Calculated properties

| formula | space group | case | theory | remark | result |
|---|---|---|---|---|---|
| OH/H-terminated Si(100)-(2×1) (one of each per dimer, all OH on the same side of the dimer row) | - | N atom (in C6H19N3Sn; bonded to 2 C and Sn; one of 2 alike) of reacted Sn(NMe2)4 (split into C6H19N3Sn (with H from the slab, on Si) and C2H6N (on Si)), adsorbate coverage of 0.85 per nm² | HSE06 ΔSCF on r2SCAN+rVV10 geometries | not checked against measurements; other products may be lower | core-level N 1s binding-energy shift (relative to N bonded to 2 C and Sn in gaseous Sn(NMe2)4) -0.65 eV |
| gas-phase reaction Ir(hfac)(CO)2 + H2 → IrH(CO)2 + Hhfac | - | hfac: hexafluoroacetylacetonato | CCSD(T)//ωB97M-V | not checked against measurements; the saddle lies below the separated products; oxidative addition wasn't searched | activation enthalpy at 298 K (one step, from separated reactants) 116.2 kJ/mol |
| zinc-blende GaP | F-43m | Zr on Ga's site | DD-RSH-CAM | - | distance from the Zr atom to its nearest neighbour, P (charge +1) 2.48 Å; displacement of the Zr atom from the lattice site (charge +1) 0.17 Å; distance from the Zr atom to its nearest neighbour, P (charge 0) 2.48 Å; displacement of the Zr atom from the lattice site (charge 0) 0.13 Å; distance from the Zr atom to its nearest neighbour, P (charge -1) 2.47 Å; displacement of the Zr atom from the lattice site (charge -1) 0.02 Å |
| alpha-AlF3 | R-3c | Cr on Al's site | r2SCAN with HSE06 band edges | less sure for a partly filled d or f shell; the host's gap may be too narrow; this method missed its lab check | transition level above valence band (+1/0) 2.64 eV; transition level below conduction band (+1/0) 7.87 eV; transition level above valence band (0/-1) 8.38 eV; transition level below conduction band (0/-1) 2.13 eV |
| ZnI2 on the (110) surface of molybdenum | - | - | r2SCAN+rVV10//rev-vdW-DF2 | the same calculation in rev-vdW-DF2 missed its lab check on binding energies; a bond is so stretched that an adsorbate may be little more than its pieces; some starts fell apart, so it may be short-lived | harmonic free energy of adsorption at 10 Pa (200 °C) -2.76 eV; harmonic free energy of adsorption at 10 Pa (300 °C) -2.51 eV; harmonic free energy of adsorption at 10 Pa (400 °C) -2.27 eV |
| Ge3≡Ge• dangling bond near the GeO2/Ge(001) interface | - | 1.5 Å into the Ge from interface 2, total charge 0, reaction: Ge-H → bare Ge + H on a nearby anion | RPBE | one path at one site in one model; not checked against measurements | forward barrier 0.45 eV; reverse barrier 0.18 eV; reaction energy (final less initial state) 0.27 eV |
| gaseous BMe2(OEt) | - | - | PBE0-D3(BJ) | - | B-C distance (centre to ligand) 1.576 Å; B-O distance (centre to ligand) 1.361 Å; intrinsic atomic orbital charge on the central B 0.49 e; Bader charge on the central B 2.12 e |
| aqueous complexation reaction [Hf(HO2)(O2)(OH)3(H2O)]²⁻ + H2O2 = [Hf(HO2)2(O2)(OH)2]²⁻ + 2 H2O | - | ligand, in any protonation state: peroxide | ωB97M-V/C-PCM//B3LYP-D4 with no outer waters | not checked against measurements, and ωB97M-V/SMD's mean absolute error on binding constants is 8.1 log units | log10 of the equilibrium constant at 25 °C 3.9 |